Calculated properties

- KInTe in Cmcm, no. 63: PET-MAD-S 1.6 (machine-learned potential) shear modulus (Hill average) 12.61 GPa, Young's modulus (Hill average) 31.87 GPa, Poisson's ratio (Hill average) 0.263, longitudinal speed of sound in a polycrystal 3.040 km/s, transverse speed of sound in a polycrystal 1.724 km/s, elastic Debye temperature 171.7 K
- Sc₄ZnCuGa₂ in P4/mmm, no. 123: SevenNet-0 (machine-learned potential) shear modulus (Hill average) 15.82 GPa, Young's modulus (Hill average) 44.62 GPa, elastic constant C11 109.6 GPa, elastic constant C12 61.65 GPa, elastic constant C13 76.82 GPa, elastic constant C33 93.85 GPa
- Ge5SnS5Te in P3m1: SevenNet-l3i5 (machine-learned potential) shear modulus (Hill average) 4.27 GPa, Young's modulus (Hill average) 11.54 GPa, elastic constant C11 34.71 GPa, elastic constant C12 20.17 GPa, elastic constant C13 12.96 GPa, elastic constant C33 8.75 GPa
- BeHg2Se2Te in P3m1: MACE-MPA-0 (machine-learned potential) shear modulus (Hill average) 17.24 GPa, Young's modulus (Hill average) 46.10 GPa, elastic constant C11 69.74 GPa, elastic constant C12 33.00 GPa, elastic constant C13 30.24 GPa, elastic constant C33 101.8 GPa
- AlGa₂N₂P in Imm2, no. 44: PBEsol shear modulus (Hill average) 78.50 GPa, Young's modulus (Hill average) 198.3 GPa, Poisson's ratio (Hill average) 0.263, Vickers hardness (empirical estimate) 11.85 GPa, longitudinal speed of sound in a polycrystal 7.318 km/s, transverse speed of sound in a polycrystal 4.149 km/s
- K₂PdS₂ in Cmc2₁, no. 36: PBEsol shear modulus (Hill average) 14.40 GPa, Young's modulus (Hill average) 38.17 GPa, energy relative to the Immm structure 16.29 meV/atom, Poisson's ratio (Hill average) 0.325, longitudinal speed of sound in a polycrystal 4.045 km/s
- Zr₄CoSe₈ in C2/m, no. 12: PET-OMat-S (machine-learned potential) shear modulus (Hill average) 32.57 GPa, Young's modulus (Hill average) 79.98 GPa, Poisson's ratio (Hill average) 0.228, longitudinal speed of sound in a polycrystal 3.967 km/s, transverse speed of sound in a polycrystal 2.355 km/s, elastic Debye temperature 273.2 K
- As2S3 in P21/m: SOGGA shear modulus (Hill average) 21.28 GPa, Young's modulus (Hill average) 50.65 GPa, Poisson's ratio (Hill average) 0.190, longitudinal speed of sound in a polycrystal 3.759 km/s, transverse speed of sound in a polycrystal 2.325 km/s [experiment: As2S3 (amorphous): shear modulus = 6.24 GPa (glass, listed for glass transition range), longitudinal speed of sound = 2.6 km/s (298 K), transverse speed of sound = 1.49 km/s (290 K); As2S3 (amorphous, glass): Young's modulus = 15.8 GPa, Poisson's ratio = 0.296]